With r²SCAN0, we obtain for Na2MgI4 (Cmmm) a calculated smallest direct gap of 5.546 eV.

Calculations on orthorhombic BaBi₂Ge (No. 63) with PET-MAD-S 1.6 (machine-learned potential) (remark: doubtful: it relaxed to a cell whose proportions differ from the given one's by over 8%; without LO-TO splitting) yield a top optical phonon of 127 cm⁻¹.

Calculations on TiVS4 (P-3m1) (on the lattice of HfVS4) with HISS yield a net moment of 0.2 μB per atom.

Calculations on trigonal niobium titanium molybdenum sulfide (NbTiMoS₆) (No. 156) (-2% (0001) biaxial strain) with r²SCAN+D3(BJ) yield an energy relative to the unstrained cell of 12.42 meV/atom and a mean in-plane stress, positive in tension of -5.413 GPa.

With r²SCAN+rVV10, we obtain for Sn3S4Te2 (P-3m1) (on the lattice of Ti3S4Te2) a mean distance to the nearest neighbour of 2.626 Å and a mean distance from the Sn site to its first shell of neighbours of 2.533 Å.

With hybrid DFT (HSE06), we obtain for orthorhombic Sr-Ir-In compound SrIrIn (No. 62) a volume of 24 Å³ per atom.

With DFT-PBEsol, we obtain for orthorhombic gold indium antimonide (Au₄In₃Sb) (No. 65) (remark: doubtful: it relaxed to a cell whose proportions differ from the given one's by over 8%) a density of states within about 0.4 eV of the Fermi level of 0.400 states/eV per atom and an energy relative to the I4/mmm order of 4.143 meV/atom.

With DFT-PBEsol, we obtain for VPtAl (P63/mmc) (spins alternating (0001) planes) (remark: doubtful) a net moment of 0.0 μB per atom.

Calculations on tetragonal lithium zinc tin sulfide (Li₂ZnSnS₄) (No. 112) with DFT (r2SCAN) yield an energy of formation of -1.1 eV per atom.

With HSE06+D3(BJ), we obtain for monoclinic F₄H₂Zn (No. 12) (remark: doubtful: it includes the strain energy of another functional's geometry) an energy of formation of -1.9 eV per atom.

Calculations on monoclinic Ge₇Se₆Te (No. 12) (P = 6 GPa) with PET-OMat-S (machine-learned potential) yield a volume of 21 Å³ per atom.

With DFT-PBEsol, we obtain for Fe3Co3PdNi5 (Pmm2) (at 4 GPa) a longest distance from Co to its first shell of neighbours of 2.557 Å and a change in volume of -1.681 %.

Calculations on rhombohedral La-Co-Pb compound La₂Co₂Pb (No. 166) with r²SCAN+rVV10 yield an energy of formation of 0.2 eV per atom.

With DFT-PBEsol, we obtain for EuPt5 (P6/mmm) a density of 17.34 g/cm³, a mean distance to the nearest neighbour of 2.741 Å, a lattice constant a of 5.342 Å, a lattice constant c of 4.368 Å and a mean distance from the Pt site to its first shell of neighbours of 2.673 Å.

With DFT (r2SCAN), we obtain for tetragonal FLiSeSr (No. 129) a volume of 19 Å³ per atom.

Calculations on rhombohedral potassium lithium niobium selenide (KLiNb₂Se₆) (No. 146) with hybrid DFT (HSE06) yield a calculated band gap of 1.2 eV.

With HLE17, we obtain for a sheet of BiGeSbTe₄ (biaxial strain ε_∥ = +2.4%) a calculated band gap of 0.3 eV.

Calculations on monoclinic Br₆I₃LiRb₂ (No. 12) with mBEEF (remark: doubtful: it includes the strain energy of another functional's geometry) yield an energy of formation of -1.1 eV per atom.

With PET-OMAD-S (machine-learned potential), we obtain for monoclinic ordered HfSi₀.₅Ge₁.₅ (No. 5) a bulk modulus of 122 GPa.

Calculations on monoclinic Al₄GeRu₆Si (No. 12) with DFT (r2SCAN) yield a volume of 13 Å³ per atom.

With DFT-PBEsol, we obtain for orthorhombic K-Au-Sn compound K₃AuSn₄ (No. 59) (P = 1 GPa) (remark: doubtful) a hole mass (harmonic mean over directions) of 0.210 m_e.

Calculations on monoclinic rubidium copper silver phosphide (Rb₄CuAgP₂) (No. 8) with vdW-DF2 (remark: doubtful: it includes the strain energy of another functional's geometry) yield an energy of formation of -0.4 eV per atom.

With hybrid DFT (HSE06), we obtain for tetragonal AsBa₄BrTe₂ (No. 139) a density of 4.801 g/cm³, a mean distance to the nearest neighbour of 3.345 Å, a lattice constant a of 6.870 Å, a lattice constant c of 14.06 Å and a mean distance from the As site to its 6 nearest neighbours of 3.351 Å.

Calculations on rhombohedral Cd₃MgS₂Te₂ (No. 160) with DFT-PBEsol yield an elastic constant C44 of 12.22 GPa, a Poisson's ratio (Hill average) of 0.360, a longitudinal speed of sound in a polycrystal of 3.687 km/s, a transverse speed of sound in a polycrystal of 1.725 km/s and an elastic Debye temperature of 188.6 K.